Calculated properties

Within HSE06, triclinic Ga2CaSr2P4 (P1, no. 1) is found to have a volume per atom of 24.1 A^3/atom. Within vdW-DF-cx, RuIr3Co2 (P-1) (remark: not the ground state) is found to have a net magnetic moment μ of 0.29 μ_B/atom. Sc replacing Ti (Sc_Ti) in cubic SnTi3 (Pm-3m, no. 221) (4.17% Sc substitution) was studied in optPBE-vdW, where its average DOS within approximately ±0.4 eV of the Fermi level equals 1.503 states/eV per atom. A neutral interstitial Xe atom (Xe_i) in tetragonal Rh2PtS4 (I4_1/amd, no. 141) (supercell size: 28 atoms, reference: pure elements) was studied in r²SCAN, where its formation energy E_f equals 7.67 eV. A neutral missing P atom (v_P) in trigonal Co2BaP2O8 (P-3, no. 147) (supercell size: 39 atoms, reference: pure elements) was studied in HSE06, where its formation energy E_f equals 13.11 eV. A freestanding sheet of rhombohedral titanium dichloride (TiCl2) (R3m, no. 160) (N = 4 layers) was studied in PET-MAD-S 1.6+D3(BJ) (machine-learned potential), where its energy of cleavage equals 0.34 J/m^2. the tetragonal AlNb4B(101) surface (P4/mcc, no. 124) (5.8 Å thin film) was studied in HSE06 (remark: doubtful: it includes the strain energy of another functional's geometry), where its surface formation energy equals 2.75 J/m^2. monoclinic MoWSTe3 (P2_1/m, no. 11) was studied in rev-vdW-DF2, where its ΔHf equals -0.34 eV per atom. trigonal ScSiTe3 (P-31m, no. 162) was studied in HSE06+D3, where its a equals 6.995 Å, its lattice parameter c equals 7.305 Å, its mass per unit volume equals 4.890 g cm⁻³, its mean distance to the closest neighbouring atom equals 2.551 Å and its mean layer spacing equals 7.304 Å. Within GGA-PBEsol, the (10-10) surface of Ti3MoRh2 (P-3m1) (11.3 Å film) is found to have an E_vac − EF of 3.71 eV. The (100) surface of CaPtAuAl2 (P4/nmm) (6.4 Å film) was studied in r²SCAN (remark: doubtful), where its average DOS within approximately ±0.2 eV of the Fermi level equals 0.357 states/eV per atom. Pt replacing Ru (Pt_Ru) in tetragonal IrRuYB2 (I-4m2, no. 119) (1-in-5 replacement) was studied in LDA (remark: doubtful: it includes the strain energy of another functional's geometry), where its substitutional energy equals -0.45 eV.